Simulation summary

4H-silicon carbide [P6₃mc, no. 186], N_C-V_Si pair, 4H, q = -3, Si site (4 × C at 1.88–1.89 Å) + C site (4 × Si at 1.88–1.90 Å)
functional: DFT (r2SCAN)
remark: such values missed their lab check; the frozen core may make Si's shifts 10 to 20% too large
silicon 2p initial-state chemical shift in binding energy, referenced to the perfect lattice and averaged over the 2 atoms in the lower-valued of 2 distinct sets lying 2.2 Å from the centre of the defect: -0.73 eV
Si 2p BE shift vs. defect-free bulk in the initial-state approximation (single atom 2.2 Å from the defect centre, higher-valued of 2 environments at this distance): -0.69 eV
ΔE_B(Si 2p) relative to the perfect crystal (initial state, mean of 3 atoms 3.2 Å from the defect centre, 3rd highest value among 3 kinds of site there): -1.56 eV
initial-state chemical shift of the silicon 2p binding energy with respect to the defect-free host, averaged over 2 atoms 3.2 Å from the defect centre (2nd of 3 environments at that distance in descending order of value): -1.50 eV
initial-state Si 2p BE shift vs. pristine bulk (one atom at 3.2 Å from the defect center, highest-valued of 3 distinct environments there): -1.46 eV
initial-state contribution to the Si 2p XPS binding-energy shift from the pristine crystal, averaged over 2 atoms 4.0 Å from the defect centre: -1.52 eV

c-silicon, As_Si-Cᵢ pair, charge state +1
functional: DFT (r2SCAN)
remark: such values missed their lab check; one k-point can split like atoms by about 0.3 eV; the frozen core may make Si's shifts 10 to 20% too large
initial-state ΔBE(Si 2p) vs. defect-free crystal (single atom at r = 3.3 Å from defect center): 0.11 eV
initial-state ΔBE(Si 2p) vs. defect-free crystal (single atom at r = 3.4 Å from defect center): 0.49 eV
initial-state ΔBE(Si 2p) vs. defect-free crystal (single atom at r = 3.6 Å from defect center): 0.44 eV
Si 2p binding energy shift from the defect-free crystal in the initial-state approximation, for one atom 3.8 Å from the defect centre (lower value of 2 site types at this distance): 0.17 eV
Si 2p BE shift vs. defect-free bulk in the initial-state approximation (single atom 3.8 Å from the defect centre, higher-valued of 2 environments at this distance): 0.65 eV
initial-state ΔBE(Si 2p) vs. defect-free crystal (single atom at r = 3.9 Å from defect center): 0.20 eV